Ti3Nb2C3N2 [#166] by PBEsol with the coupling to phonons -> γ 14.02 mJ/(mol K²)
tetraarsenic pentasulfide (As4S5) [#11], (111)-oriented surface by r2SCAN+rVV10 -> surface energy σ 0.19 J/m2
orthorhombic zinc monoarsenide, (100)-oriented surface by r2SCAN -> surface energy σ 0.56 J/m2
MgNiO2 [P4/mmm] by r2SCAN+U -> r2SCAN+U full-QHA orientation-averaged linear expansion coefficient αL(300 K) 10.5 ppm/°C, r²SCAN+U fraction of the positive part of CTE(300 K) compensated by modes with γi < 0 0.00 %
SnGeSi4 [#166], temperature: 300 by Boltzmann equation in the hybrid HSE06 -> mean relative phonon linewidth at 300 K (HSE06) 0.3 %, proportion of lattice thermal conductivity due to interband phonon tunnelling at 300 K (Boltzmann transport, HSE06) 0.53 %
LaOS [Cmce], temperature: 300 by Boltzmann equation in PET-MAD, on a structure that the potential relaxed and DFT didn't -> ratio of coherences' conductivity κC to total lattice thermal conductivity at 300 K (Boltzmann equation, machine-learned force field) 2.90 %, Γ_4ph/Γ_total of heat-carrying modes (300 K, BTE, ML potential) 6.0 %, Λ50 at 300 K (phonon BTE, MLIP) 54.1 nm, aa component of the lattice thermal conductivity tensor at 300 K (phonon Boltzmann equation, ML interatomic potential) 5.10 W/m·K, b-axis lattice thermal conductivity at 300 K (machine-learned interatomic potential, phonon BTE) 8.34 W/m·K, κL along c at 300 K (MLIP-BTE) 8.53 W/m·K
RhIn3 [P63/mmc] by PBEsol -> magnetic moment per atom 0.00 μB/atom
TiGeO4 [#65], temperature: 300, grain: 20 by Boltzmann equation in PET-MAD, on a structure that the potential relaxed and DFT didn't -> ratio of coherences' conductivity κC to total lattice thermal conductivity at 300 K (Boltzmann equation, machine-learned force field) 2.90 %, Γ_4ph/Γ_total of heat-carrying modes (300 K, BTE, ML potential) 6.6 %, Λ50 at 300 K (phonon BTE, MLIP) 20.8 nm, aa component of the lattice thermal conductivity tensor at 300 K (phonon Boltzmann equation, ML interatomic potential) 15.51 W/m·K, b-axis lattice thermal conductivity at 300 K (machine-learned interatomic potential, phonon BTE) 12.80 W/m·K, κL along c at 300 K (MLIP-BTE) 25.27 W/m·K
Mo2Si2O7 [#14] by r2SCAN+U -> magnetic moment per atom 0.00 μB/atom
Re6OsIr [#187] by r2SCAN -> density 21.47 g cm⁻³, energy above the lowest-energy combination of other phases 6 meV per atom, cohesive energy 7.71 eV atom⁻¹, density of states at the Fermi energy 0.65 per eV per atom
NH4Al6(C3H6ON5)F20·H2O [#1], gap: G0W0 by G₀W₀@r2SCAN -> minimum vertical gap from one-shot GW before the excitonic correction 7.72 eV
Sc4ON3 [Pm-3m] by r2SCAN -> average volume per atom 11.2 A^3/atom
Tl2SeS [P4/mbm] by HSE06 -> calculated min. direct gap 1.34 eV
MnFeSi2 [#225], (110)-oriented surface by r2SCAN -> workfunction 4.60 eV
LiPbZrVO6 [#146] by a fit to the RPA's screening (on r2SCAN's bands) -> range-separation parameter μ 1.37 Å⁻¹
Si2O3(CN2) [#155], (21-31)-oriented surface by r2SCAN+rVV10 (remark: may be polar) -> surface energy σ 1.19 J/m2